formula; symmetry; case; theory; remark; result
molybdenum (110) surface with an ordered (2×1) oxygen adlayer in three-fold hollows at half-monolayer coverage; -; "reaction Hf(NMe2)4 → C8H23HfN4* + H* (by C-H scission, with the H going to the surface's O; Hf(NMe2)4 = tetrakis(dimethylamido)hafnium), 10 Pa gas pressure, 1.12 nm² cell"; transition-state theory on r2SCAN+rVV10; "this method missed its lab check on sticking probabilities; crowded by its periodic images; other bonds change too; the adsorbed molecule has a nearly broken bond; the product can fall back, so it assumes a further step that takes 1 s; with estimated vibrations"; "log10 of the net rate per site in s⁻¹ at 150 °C, for this reaction in the absence of competing ones -10.4; log10 of the net rate per site in s⁻¹ at 250 °C, for this reaction in the absence of competing ones -8.5; log10 of the net rate per site in s⁻¹ at 350 °C, for this reaction in the absence of competing ones -7.2; log10 of the net rate per site in s⁻¹ at 450 °C, for this reaction in the absence of competing ones -6.3"
Si-I; -; Co(Si), charge 0, spin 1/2, about C3v symmetry, nucleus: Co with 4 Si at 2.31 to 2.33 Å, part of the defect and with the most spin; HSE06 hybrid DFT; "not checked against measurements; not fully relaxed; may be spin-contaminated"; "CQ(⁵⁹Co) -59.5 MHz; asymmetry of the EFG tensor 0.00"
single cobalt adatom on a bare AlN(10-10) surface; -; -; transition-state theory on HSE06//r2SCAN+rVV10 with r2SCAN+rVV10's prefactor; "the same calculation in r2SCAN+rVV10 missed its lab check on barriers; functionals disagree on its spin"; "Γ_hop per path in the second easiest direction at 25 °C 2.3e-10 s⁻¹; Γ_hop per path in the second easiest direction at 100 °C 7.2e-06 s⁻¹; Γ_hop per path in the second easiest direction at 250 °C 0.95 s⁻¹; Γ_hop per path in the second easiest direction at 400 °C 660 s⁻¹"
(201)-oriented TiSi surface; Pnma; outer planes as cut: Ti/Ti/TiSi/Si at depths of 0.0/0.1/0.7/1.3 Å, axes: 6.5 × 3.6 × 5.0 Å; optB88-vdW//rev-vdW-DF2; not checked against measurements; work function Φ 3.67 eV